amorphous oxide with a metal composition of In:Ga:Zn = 1:1:2, In atom (neighbours O at 2.09, 2.11, 2.17, 2.20 and 2.23 Å; nearest metal In at 3.06 Å; 4.45 Å from the defect) at an O vacancy (charge +1; the missing O was bonded to 2 In and 2 Zn; nearest metals Zn at 2.0 Å, In at 2.1 Å, In at 2.3 Å, Zn at 2.5 Å and In at 3.2 Å)
functional: LAK on r2SCAN geometries
remark: not checked against measurements; a learned potential made the glass; the isotropic part lacks core polarization; this form is never the stable one in HSE06
¹¹⁵In isotropic hyperfine coupling constant: 119 MHz
¹¹⁵In A-tensor principal value (smallest by absolute value): 117 MHz
second-strongest principal hyperfine coupling to the indium-115 nucleus: 117 MHz
strongest principal hyperfine coupling to the indium-115 nucleus: 124 MHz

splitting of chemisorbed CH₃OH into adsorbed CH₂OH and a hydrogen adatom on Al-terminated θ-CuAl₂(001)
functional: RPBE//rev-vdW-DF2
remark: not checked against measurements
Δ_rE for separately adsorbed species: 0.38 eV

α-cristobalite SiO₂(101) surface with a single-silanol density of 4.9 nm⁻², reaction O-WF5* + BEt3 → O-WEtF4* + BEt2F (ligand swap with a co-reactant; following O-H* + WF6 → O-WF5* + HF; the grafted W is bonded to one O of the surface), surface supercell of 1.63 nm²
functional: transition-state theory on HSE06-D3(BJ)//r2SCAN+rVV10
remark: not checked against measurements
log k (base 10, s⁻¹) referenced to the adsorbed state, T = 100 °C: -8.4
log k (base 10, s⁻¹) referenced to the adsorbed state, T = 200 °C: -4.3
log k (base 10, s⁻¹) referenced to the adsorbed state, T = 300 °C: -1.6
log k (base 10, s⁻¹) referenced to the adsorbed state, T = 400 °C: 0.2

indium gallium zinc oxide in R3m, rhombohedral, Ta-for-Zn substitution, ordered host, defect in charge state +3
functional: r²SCAN
minimum principal value of the onsite force-constant tensor Φ_ii of the tantalum atom: 38.0 eV/Å²
intermediate principal value of the onsite force-constant tensor Φ_ii of the tantalum atom: 47.8 eV/Å²
on-site force constant of Ta along the stiffest direction: 47.8 eV/Å²

hydroxylated monoclinic HfO₂(1̄11) surface (2.3 terminal OH/nm², 2.3 bridging OH/nm²), Hf atom (in C5H5Hf; bonded to 5 C, and to 3 O of the surface) of the adsorbed product of the step O-H* + (O)2Hf(C5H5)(NMe2)* → (O)3Hf(C5H5)* + HNMe2 (earlier: HfCp(NMe2)3 binds at O-H and loses NMe2 as HNMe2, then the grafted group loses NMe2 as HNMe2 to another O-H), θ = 0.76 nm⁻²
functional: r2SCAN+rVV10
remark: the product may have lower forms
shortest Hf–C bond length: 2.51 Å
length of the longest hafnium–carbon bond: 2.56 Å
shortest Hf–O bond length to the surface: 1.89 Å
d_max(Hf–O) to the surface: 2.03 Å
height along the surface normal, measured from the adsorbate-free slab's topmost heavy atom: 0.5 Å

gas-phase dissociative electron attachment e⁻ + BCl(NMe2)2 → BCl(NMe2)⁻ + NMe2
functional: r2SCAN-D4//ωB97X-D3(BJ)
remark: not checked against measurements
thermochemical threshold at 0 K: 4.01 eV

clean (1̄11) face of ZrO₂ in the monoclinic phase, B atom (in B2H6; bonded to 3 H, and to O of the surface) of reacted B2H6 (rearranged), θ = 0.75 nm⁻²
functional: r2SCAN on r2SCAN+rVV10 geometries
remark: other products may be lower
ground-state QTAIM charge of B: 1.96 e
q_Bader(B) with the core hole (hole charge included): 0.70 e
Bader electrons gained by the adsorbate upon core-hole creation (overestimates the charge transfer): 0.52

aqueous [BOF3]²⁻, tetrahedral, singlet
functional: B3LYP-D4/C-PCM with no outer waters
max. harmonic vib. freq.: 1212 1/cm

AlN(0001) with 0.75 ML NH₂ + 0.25 ML NH₃ on the surface Al atoms, butanal adsorbed, supercell area of 1.00 nm²
functional: r2SCAN+rVV10
remark: not checked against measurements; a lower, reacted state exists; the polar slab has an unscreened field
energy change on adsorption of the intact molecule (negative if bound): -0.50 eV

gas-phase dissociative ionization e⁻ + Ir(MeCp)(C2H4)2 → Ir(C2H4)2 + MeCp⁺ + 2 e⁻
functional: B2GP-PLYP-D3(BJ)//ωB97X-D3(BJ)
remark: not checked against measurements; a ground state's spin is unsure
thermochemical threshold at 0 K: 11.93 eV

AlH₂F* → AlHF* + H* on Mo(110)
functional: optB88-vdW//rev-vdW-DF2
remark: this method puts whole depositions too far uphill
Δ_rE for separately adsorbed species: -0.09 eV

aqueous-phase scission of the silicon–oxygen bond in Si(OSiH₃)₂F-OSiH₃ (a molecular model for SiO₂) by the H₂PO₄⁻ ion, associative attack at 1 molar etchant, with 3 more water molecules included explicitly
functional: LC-ωPBE-D3(BJ)/SMD//B3LYP-D4
remark: this method missed its lab check; in ωB97M-V/SMD it lies below a neighboring minimum, so is no barrier from that side
activation free energy from the separated reactants to the first transition state (Si–O bond formation) at 25 °C: 31.0 kJ/mol

a 4-atom Nb cluster on W(110), unreacted with the surface
functional: r2SCAN+rVV10
remark: this method missed its lab check
energy of the heaped or upright form less the flat-lying form: 2.69 eV

SiH3OC(CF3)(CHC(CF3)(O)) adsorbed on Cu(111)
functional: rev-vdW-DF2
remark: this method missed its lab check on binding energies
harmonic Gibbs free energy of adsorption at 10 Pa and 200 °C: 0.64 eV
harmonic Gibbs free energy of adsorption at 10 Pa and 300 °C: 0.94 eV
harmonic Gibbs free energy of adsorption at 10 Pa and 400 °C: 1.23 eV

electron-induced cleavage of a free SnF₂(NH₂)₂ molecule into neutral SnF₂(NH₂), the NH₂⁺ fragment ion and 2 outgoing electrons
functional: B2GP-PLYP-D3(BJ)//ωB97X-D3(BJ)
remark: not checked against measurements
thermochemical threshold at 0 K: 14.13 eV

transfer of one oxygen atom from N₂O* to the surface, leaving N₂*, on Ru(0001) initially covered with 1.9 EtCp groups/nm², A = 1.59 nm²
functional: r2SCAN+rVV10//rev-vdW-DF2
remark: the same calculation in rev-vdW-DF2 missed its lab check on clean surfaces' barriers; the barrier may be too high, as the path starts above the reactants' lowest state; the saddle has no imaginary mode on a rigid slab; the saddle is mainly another motion than the bond's breaking; the clean surface's value is doubtful; the clean surface's cell may differ in width
difference in gas-referenced transition-state energy between the covered and clean surfaces (covered − clean): 0.23 eV

perovskite BaTiO3 with 1 Sc for Ti and 1 Ta for Ti in 8 formula units, lowest arrangement found, stress-free, space group Cm, pseudocubic axes a ≤ b ≤ c
functional: PBEsol on r2SCAN+rVV10 geometries
remark: not checked against measurements
site-averaged aa component of the O Born effective charge tensor: -3.01 e
average O Born charge Z* parallel to b: -3.01 e
mean Z*_cc(O): -2.84 e

gas-phase reaction [FeCl3]2 → 2 FeCl3
functional: a collision-limit estimate on ωB97M-V//PBE0-D3(BJ)
remark: not checked against measurements; spin-contaminated; a ground state's spin is unsure
log10 k_∞ (s⁻¹), upper bound, 200 °C: 3.2
log10 k_∞ (s⁻¹), upper bound, 300 °C: 6.1
log10 k_∞ (s⁻¹), upper bound, 400 °C: 8.2

Si(100)-2×1 saturated with one OH and one H per dimer (OH groups aligned on one side of the row), band of the antisymmetric deformation of CH3 bonded to C (mixed with the scissor of CH2 bonded to C and N; antisymmetric deformation of CH3 bonded to N; 7 modes per cell) at the reacting site after the step O-H* + Hf(NEtMe)4 → O-Hf(NEtMe)3* + HNEtMe, simulation cell of 1.2 nm²
functional: GGA-PBEsol
remark: the product may have lower forms
intensity-weighted mean harmonic frequency: 1409 1/cm

interstitial O at the coincidence interface of B20 CoSi(001) with Ru(0001), Γ = 1/0.96 atoms/nm², 5:15 interface supercell, twisted by 11.6°, Ru lattice strained 2.5% and -1.4%
functional: GGA-PBEsol
remark: the same calculation in r2SCAN missed its lab check; an idealized interface, with no sites tried inside the Ru; the interface was relaxed in a higher electronic state; the conductor would break within itself first
change in Griffith work of interfacial separation per solute atom (Rice-Wang, negative if embrittling), solute on the ruthenium fracture surface: -2.49 eV

Cu_Al defect 2.1 Å beneath the Al/Ni-terminated (110) surface of NiAl
functional: r2SCAN+rVV10 on rescaled rev-vdW-DF2 geometries
remark: the same calculation in rev-vdW-DF2 missed its lab check on pure metals
Cu-for-Al substitution energy vs. solid copper and aluminum: 1.37 eV
energy of the impurity at this site relative to the same kind of site 4.2 Å deep (negative means more stable here): 0.17 eV

hydrogenated a-C containing 36 atom % H (C₉₆H₅₄ supercell), reaction C=C + HF → C(F)-CH of one molecule with one C=C bond, at one 1.34 Å bond picked as typical, with the attacked C bonded to 3 C, and the double bond's other C to 1 H and 2 C at angles of 118° and 118° to the bond, with the molecule beside it, before it reacts
functional: r2SCAN+rVV10
remark: the glass is a bond-switching model
distance from the attacked C to the double bond's other C: 1.33 Å
distance from the molecule-derived F to the attacked C site: 2.54 Å
F–H distance (F from the molecule, H the transferred atom): 0.99 Å
distance from the double bond's other C to the transferred H: 2.66 Å

amorphous In-Ga-Zn oxide (In:Ga:Zn = 3:1:2), Zn atom (neighbours O at 1.97, 1.99 and 1.99 Å; H at 1.63 Å; nearest metal Zn at 2.84 Å; 1.63 Å from the defect) at interstitial H (charge -1; as H on metal; nearest metals Zn at 1.6 Å, Zn at 1.7 Å, Ga at 3.1 Å, In at 3.3 Å and In at 3.3 Å)
functional: LAK ΔSCF on r2SCAN geometries
remark: not checked against measurements; a learned potential made the glass; usually not the lowest form at this charge; without the cell's charged background, about 0.2 eV higher per unit of positive charge
Zn 2p chemical shift in binding energy, referenced to the average of all Zn sites in the defect-free film: -0.14 eV

wurtzite zinc oxide, pair made of a N-for-O substitution and a Zn self-interstitial, charge +2, spin 1/2, about C1 symmetry, nucleus: Zn with 3 O at 1.91 to 2.00 Å and 1 N at 2.20 Å, 2.2 Å from the atom with the most spin
functional: r2SCAN on HSE06 geometries
remark: the isotropic part lacks core polarization
a_iso(⁶⁷Zn): -24.2 MHz
⁶⁷Zn dipolar hyperfine coupling T (A∥ = a_iso + 2T): 4.19 MHz

tetragonal (P42/nmc) HfO2 with Nd on 12.5% of the cation sites and compensating vacancies on 3.12% of the O sites, stress-free, one quasi-random Hf28Nd4O62 cell
functional: GGA-PBEsol
remark: not checked against measurements; the tetragonal cell is distorted, and is tetragonal only on average
shortest pseudocubic lattice parameter: 5.108 Å
second-longest pseudocubic lattice parameter: 5.117 Å
longest edge of the pseudocubic cell: 5.160 Å

pyridine adsorbed on amorphous Al2O3 with 7.2 OH per nm², associative (non-dissociative) adsorption at 0.90 nm⁻²
functional: r2SCAN+rVV10
remark: not checked against measurements; one small patch, and a learned potential made the glass; the surface is metastable, as it has a lower form
energy of adsorption, negative when adsorption is favorable: -1.46 eV

Rh in Fm-3m, S migration by the interstitial mechanism, under 1 bar each of H2S and H2, as if the solution stayed dilute and no compound formed
functional: PBEsol + harmonic transition-state theory on rescaled r2SCAN geometries and vibrations
remark: not checked against measurements; the small cell strains the saddle, raising its energy
log10 permeability in atoms/(m·s) at 100 °C: -36.2
log10 permeability in atoms/(m·s) at 400 °C: -11.3
log10 permeability in atoms/(m·s) at 800 °C: 0.4

SiMe3(NMe2) adsorbed on fluorinated anatase TiO2(101), with 5.2 terminal F and 5.2 bridging F per nm², associative (non-dissociative) adsorption at 0.86 nm⁻²
functional: HSE06-D3//r2SCAN+rVV10
remark: not checked against measurements; its spin isn't that in which it was relaxed; the program warned about an electronic state; the gap nearly closes, so it's sensitive to the cell and method
energy of adsorption, negative when adsorption is favorable: -0.62 eV

acid ionization [Ga(C₆H₅O₇)(H₂O)₃](aq) ⇌ H⁺(aq) + [Ga(C₆H₅O₇)(OH)(H₂O)₂]⁻(aq), ligand, in any protonation state: citrate
functional: LC-ωPBE-D3(BJ)/SMD//B3LYP-D4 with no outer waters and a literature proton hydration energy
remark: the same calculation in ωB97M-V/SMD missed its lab check; the method's mean absolute error on like measurements is 4.1 log units
acidity constant pK_a at 25 °C: 4.5

gas-phase dissociative ionization e⁻ + n-C5H12 → CH3CHCH2CH2CH3 + H⁺ + 2 e⁻, parent molecule: pentane
functional: B2GP-PLYP-D3(BJ)//ωB97X-D3(BJ)
remark: this method's mean absolute error is over its lab check's limit
thermochemical threshold at 0 K: 17.66 eV

cleavage of iodine from surface-bound SiCl₂I₂, with SiCl₂I and I both staying adsorbed, on C54-TiSi₂(111) terminated by silicon
functional: RPBE//rev-vdW-DF2
remark: the reactant is unbound in this method, so this means little
E_TS − E_IS, with the adsorbed reactant as initial state: 0.25 eV

N at the coincidence interface of Ru(0001) with N-terminated wurtzite AlN(000-1), substitution at the most open Ru site, coverage one solute per 0.76 nm², 4 and 3 surface cells matched, relative rotation 30°, AlN strained 0.5% and 0.5%
functional: r²SCAN
remark: not checked against measurements; an idealized interface, with no sites tried inside the AlN; the solute relaxes over 1 Å off that site
energy change on moving the solute from an interstitial site in bulk Ru to the segregation site: -0.63 eV